DFT results

| compound | symmetry | system | theory | result | experiment |
|---|---|---|---|---|---|
| antiperovskite Fe3CuN | - | - | r2SCAN | density 7.48 g/cm³; energy above competing phases 74 meV/atom; cohesive energy 4.54 eV/atom; states at Fermi level 0.62 per eV per atom | - |
| CaAgAsO4 | No. 63 | - | r2SCAN | density 4.91 g/cm³; energy above competing phases -5 meV/atom; cohesive energy 4.58 eV/atom | - |
| Li6Co5(P2O7)4 | No. 2 | - | r²SCAN+U | density 3.43 g/cm³; energy above competing phases 4 meV/atom | - |
| Ga2GeTe | No. 122 | - | PBEsol | density 5.37 g/cm³; energy above competing phases -1 meV/atom | - |
| Nb3Al | No. 194 | - | r2SCAN | density 7.21 g/cm³; energy above competing phases 171 meV/atom; cohesive energy 5.80 eV/atom; states at Fermi level 1.30 per eV per atom | Nb3Al (Pm-3n): density = 7.2 g/cm³ |
| CuAu4 | R-3m | - | r2SCAN | density 17.15 g/cm³; energy above competing phases 28 meV/atom; cohesive energy 3.52 eV/atom; states at Fermi level 0.28 per eV per atom | - |
| Sm2As4O9 | P-1 | - | PBE0 | density 5.24 g/cm³; energy above competing phases 9 meV/atom | - |
| cubic ZrC | - | - | LDA | density 6.86 g/cm³; energy above competing phases -60 meV/atom; states at Fermi level 0.15 per eV per atom | density = 6.44 g/cm³ |
| Hf15TcO32 | No. 1 | - | r2SCAN | density 9.87 g/cm³; energy above competing phases 17 meV/atom; cohesive energy 7.66 eV/atom | - |
| LiLaNi | Cmcm | - | r2SCAN | density 4.93 g/cm³; energy above competing phases 18 meV/atom; cohesive energy 3.55 eV/atom; states at Fermi level 0.80 per eV per atom | - |
| AgTa3O8 | No. 72 | - | r2SCAN | density 9.70 g/cm³; energy above competing phases 10 meV/atom; cohesive energy 6.85 eV/atom | - |
| Ca3In2Ge3O12 garnet | - | - | r2SCAN | density 5.04 g/cm³; energy above competing phases -52 meV/atom; cohesive energy 5.25 eV/atom | - |
| Pb4Hf3TeO13 | No. 160 | - | r2SCAN | density 9.22 g/cm³; energy above competing phases -11 meV/atom; cohesive energy 5.68 eV/atom | - |
| Pr12Ni6Ge | Im-3 | - | r2SCAN | density 6.90 g/cm³; energy above competing phases 28 meV/atom; states at Fermi level 1.00 per eV per atom | - |
| Cs2Te5 | No. 12 | - | r2SCAN | density 4.90 g/cm³; energy above competing phases -15 meV/atom; cohesive energy 2.50 eV/atom | - |
| Mg7Tl5 | No. 65 | - | r2SCAN | density 6.99 g/cm³; energy above competing phases 22 meV/atom; cohesive energy 1.90 eV/atom; states at Fermi level 0.36 per eV per atom | - |
| Cu4Sn | No. 87 | - | r2SCAN | density 9.19 g/cm³; cohesive energy 3.72 eV/atom; states at Fermi level 0.24 per eV per atom | - |
| W24Mo7Si | Fm-3m | - | r2SCAN | density 16.85 g/cm³; energy above competing phases 53 meV/atom; cohesive energy 7.34 eV/atom; states at Fermi level 0.37 per eV per atom | - |
| Ru28B12O | P3m1 | no spin | r2SCAN | density 10.68 g/cm³; cohesive energy 6.29 eV/atom; states at Fermi level 0.776 per eV per atom | - |
| L10 PdZn | - | - | r2SCAN | density 10.25 g/cm³; energy above competing phases -69 meV/atom; cohesive energy 3.38 eV/atom; states at Fermi level 0.20 per eV per atom | - |
| Dy2Ta3Ge4 | Pnma | - | r2SCAN | density 11.52 g/cm³; energy above competing phases -62 meV/atom; states at Fermi level 0.29 per eV per atom | - |
| LaNi5In | P63/mmc | - | r2SCAN | density 8.75 g/cm³; energy above competing phases 0 meV/atom; cohesive energy 4.49 eV/atom; states at Fermi level 0.80 per eV per atom | - |
| Ca2ScPt7As3 | No. 119 | - | r²SCAN+rVV10 | density 12.13 g/cm³; energy above competing phases -15 meV/atom; cohesive energy 5.66 eV/atom; states at Fermi level 0.30 per eV per atom | - |
| LaSbO3 | No. 11 | - | r2SCAN | density 6.36 g/cm³; energy above competing phases 80 meV/atom; cohesive energy 5.57 eV/atom | - |
| WC-type VN | P-6m2 | - | r2SCAN | density 6.36 g/cm³; energy above competing phases -188 meV/atom; cohesive energy 6.09 eV/atom; states at Fermi level 0.10 per eV per atom | VN (Fm-3m): density = 6.13 g/cm³ (298 K); VN (NaCl type, Fm-3m): cohesive energy = 6.24 eV per atom |
| Sr2Zn2As3 | No. 12 | - | r²SCAN+rVV10 | density 5.33 g/cm³; energy above competing phases -2 meV/atom; cohesive energy 3.31 eV/atom | - |
| Na8Cu5O10 | No. 8 | - | r2SCAN | density 3.67 g/cm³; energy above competing phases -1 meV/atom; cohesive energy 3.68 eV/atom | - |
| Ta2CTe2 | No. 164 | - | LDA | density 11.18 g/cm³; states at Fermi level 0.16 per eV per atom | - |
| Cs2PbO3 | No. 63 | - | r2SCAN | density 6.37 g/cm³; energy above competing phases -59 meV/atom; cohesive energy 3.47 eV/atom | - |
| Sc2Ni6Ge | No. 12 | - | r2SCAN | density 7.22 g/cm³; energy above competing phases 43 meV/atom; cohesive energy 4.85 eV/atom; states at Fermi level 0.56 per eV per atom | - |
| Gd4PbSb2 | No. 122 | - | r²SCAN+rVV10 | density 8.89 g/cm³; energy above competing phases 5 meV/atom; cohesive energy 4.76 eV/atom; states at Fermi level 0.43 per eV per atom | - |
| PrRhI | No. 164 | - | r²SCAN+D4 | density 6.58 g/cm³; energy above competing phases -17 meV/atom; states at Fermi level 0.12 per eV per atom | - |